{"compound": "CHCHCCH2O* + O* → CCHCCH2O* + OH* on Ru(10-11)", "method": "RPBE//rev-vdW-DF2", "E_a relative to separately adsorbed reactants [eV]": 1.41}
{"compound": "the reaction SiN(CH3)2* + H* → HN(CH3)2* + Si* on Ru/Si-terminated CsCl-type RuSi(110)", "method": "r2SCAN+rVV10//rev-vdW-DF2", "remark": "the same calculation in rev-vdW-DF2 missed its lab check; the saddle is only one stage's, and another may be higher; DFT didn't follow the whole path", "E_a relative to separately adsorbed reactants [eV]": 1.74}
{"compound": "C2H5* + O* → C2H4* + OH* on Mo(111)", "method": "RPBE//rev-vdW-DF2", "E_a relative to separately adsorbed reactants [eV]": 0.81}
{"compound": "reaction MoO2Cl2* + SiH3* → MoO2Cl* + SiH3Cl* on Si-terminated hexagonal MoSi2(10-11)", "method": "r2SCAN+rVV10//rev-vdW-DF2", "remark": "the same calculation in rev-vdW-DF2 missed its lab check; further bonds break past the saddle", "E_a relative to separately adsorbed reactants [eV]": 1.23}
{"compound": "Co(CH2CHCH2)* + H* → Co* + CH3CHCH2* on Co/Si-terminated CoSi(100)", "method": "rev-vdW-DF2", "remark": "this method missed its lab check; the saddle is only one stage's, and another may be higher; DFT didn't follow the whole path; the saddle is mainly another motion than the bond's breaking", "E_a relative to separately adsorbed reactants [eV]": 0.92}
{"compound": "CH3C(O)O* + O* → CH2C(O)O* + OH* on Rh(211)", "method": "optB88-vdW//rev-vdW-DF2", "remark": "the same calculation in rev-vdW-DF2 missed its lab check", "E_a relative to separately adsorbed reactants [eV]": 1.60}
{"compound": "cyclo[C(CCH)CCHCHCH]* + O* → cyclo[C(CCH)CCCHCH]* + OH* on Ir(211)", "method": "rev-vdW-DF2", "remark": "this method missed its lab check; the barrier may be too low, as DFT didn't follow the whole path", "E_a relative to separately adsorbed reactants [eV]": 1.90}
{"compound": "the reaction Ti(N(CH3)2)* + H* → Ti* + HN(CH3)2* on Si/Ti-terminated C54-TiSi2(131) (axes a < b < c)", "method": "RPBE//rev-vdW-DF2", "E_a relative to separately adsorbed reactants [eV]": 1.28}
{"compound": "W(CH3)Cl5* + H* → WCl5* + CH4* on W(110)", "method": "optB88-vdW//rev-vdW-DF2", "remark": "the same calculation in rev-vdW-DF2 missed its lab check; the path may rise further; the barrier may be far too high, as the path may not begin at the reactant's lowest pose; only an estimate, as no saddle converged", "E_a relative to separately adsorbed reactants [eV]": 0.24}
{"compound": "formation of HCl* and Al* from AlCl* and H* on Cu(111)", "method": "optB88-vdW//rev-vdW-DF2", "remark": "the same calculation in rev-vdW-DF2 missed its lab check; only an estimate, as no saddle converged; the top lies below the separated reactants or products", "E_a relative to separately adsorbed reactants [eV]": 1.92}
{"compound": "elementary step NH3(ads) + Br(ads) → NH2(ads) + HBr(ads) on the Al-terminated (110) surface of Al3Ti", "method": "rev-vdW-DF2", "remark": "this method missed its lab check; a lower path, on which other bonds change too, may exist; a lower minimum lies just before the saddle", "E_a relative to separately adsorbed reactants [eV]": 1.43}
{"compound": "H2(ads) + Cl(ads) → HCl(ads) + H(ads) on Al/Ir-terminated IrAl(110)", "method": "rev-vdW-DF2", "remark": "this method missed its lab check; only an estimate, as no saddle converged", "E_a relative to separately adsorbed reactants [eV]": 1.36}
{"compound": "the reaction Al(CH3)2* + TaF5* → Al(CH3)2F* + TaF4* on Al-terminated Al3Ta(110)", "method": "rev-vdW-DF2", "remark": "this method missed its lab check", "E_a relative to separately adsorbed reactants [eV]": 0.04}
{"compound": "reaction Ti(CH3CH(CH3)O)4* + H* → Ti(CH3CH(CH3)O)3* + CH3CH(CH3)OH* on N/Ti-terminated TiN(100)", "method": "RPBE//rev-vdW-DF2", "remark": "the saddle is only one stage's, and another may be higher; DFT didn't follow the whole path", "E_a relative to separately adsorbed reactants [eV]": 1.14}